Calculated properties

MoW₄Al (No. 12) was studied in r2SCAN, where its theoretical density equals 15.16 g/cc, its mean NN distance equals 2.698 Å, its lattice constant a equals 9.879 Å, its unit cell dimension b equals 3.160 Å, its c-axis length equals 6.369 Å and its β (conventional cell) equals 108.9 °.
Within PBEsol, NbCrTe₅ (No. 11) is found to have an incompressibility of 36 GPa.
Within PBEsol, Ta₄RhCo (No. 124) is found to have a softest optical mode frequency at q = 0 (negative if unstable) of 83.12 1/cm.
Within HSE06@PBE, an isolated sheet of BiSbTe₃ (No. 11) (layer number N = 1) is found to have a VBM depth below vacuum of 5.3 eV.
Within LDA, a neutral Hf interstitial in Hf3B2Bi (P63/mmc) (36-atom cell) is found to have an electronic density of states near the Fermi level (within about 0.4 eV) of 0.472 states/eV per atom.
Within r2SCAN, a neutral Sr monovacancy (V_Sr) in SrZnSi (No. 194) (24-atom simulation cell, with respect to the elemental phases) is found to have a defect formation energy of 3.7 eV.
CaPt₂In (No. 194) was studied in r²SCAN-L, where its electronic density of states near the Fermi level (within about 0.2 eV) equals 0.399 states/eV per atom.
Within r2SCAN, a neutral Pt monovacancy (V_Pt) in CaPt₃Al₂ (No. 191) (supercell size: 36 atoms) is found to have an average outward displacement of the defect's nearest neighbors of -0.022 Å and a maximum host-atom displacement of 0.106 Å.
Within r2SCAN, PbSn₅SeS₅ (No. 1) (remark: doubtful: it relaxed to a cell whose proportions differ from the given one's by over 8%) is found to have a ΔH_f of -0.5 eV atom⁻¹.
BaNi₂Ga₂(100) surface (No. 139) (6.2 Å slab) was studied in r2SCAN, where its mean NN distance equals 2.565 Å, its film thickness measured between the outermost atomic centers equals 4.515 Å and its shortest interatomic contact equals 2.353 Å.
Within r²SCAN+rVV10, neutral Si on the C site (Si_C) (site 2 of 3) in Si₅C₃ (No. 156) (32-atom cell, Si-rich growth conditions) (remark: doubtful: it includes the strain energy of another functional's geometry) is found to have a defect formation energy of 2.2 eV.
Within MACE-MPA-0 (machine-learned potential), Ti3MoAl2 (P-3m1) is found to have a softest optical mode frequency at q = 0 (negative if unstable) of 131.3 1/cm.